[PET-OMAD-S (machine-learned potential)] Zr4GeC2S (11-20) surface (space group P-6m2), 6.7 Å thick layer: surface energy = 2.2 J/m²
[MACE-MPA-0 (machine-learned potential)] FeSN (space group Pmn21) (remark: doubtful: the cell and its end members may not have kept one structure): energy of mixing from FeN2 and FeS2 in the Pnnm structure = 319.1 meV/atom
[DFT (PBEsol)] TiTaO4 (space group P2/c): density of states within about 0.4 eV of the Fermi level = 0.449 states/eV per atom, spin polarisation near the Fermi level = 56.49 %, largest spin moment on one atom = 0.618 μB
[r2SCAN meta-GGA] ScNbCo2Sb2 (010) surface (space group Pmn21), 8.4 Å thick layer: surface energy = 2.0 J/m²
[DFT (PBEsol)] monoclinic NiCo2Se4: volume = 16 Å³ per atom
[B3LYP] SrAgCrSe3 (space group P21/m): theoretical widest gap near the Fermi level = 1.366 eV, theoretical gap between filled and empty levels = 1.366 eV, largest spin moment on one atom = 3.123 μB
[HSE06 hybrid DFT] Sn2BO3Cl (space group P321): lattice constant a = 4.857 Å, lattice constant c = 6.324 Å, density = 4.263 g/cm³, mean distance to the nearest neighbour = 1.877 Å, mean distance from Cl to its 14 nearest neighbours = 3.355 Å
[r2SCAN meta-GGA] HfTi7N8 (space group Cmmm), neutral Ti monovacancy (VTi) (site 3 of 4), 32-atom cell, chemical potentials of the pure elements: defect formation energy = 2.9 eV